Simulation summary

## Cd<sub>4</sub>HfSnO<sub>8</sub> (#10), (010) plane strained biaxially by +0.5%
MACE-MPA-0 (machine-learned potential) results
E<sub>strain</sub>: 0.529 meV/atom
avg. in-plane stress (+ = tension): 1.265 GPa

## GaSb (#119), uniaxially strained by -1.5% along [110]
PET-MAD-S 1.6 (machine-learned potential) results
E<sub>strain</sub>: 1.771 meV/atom
applied uniaxial stress (σ > 0 for tension): -1.592 GPa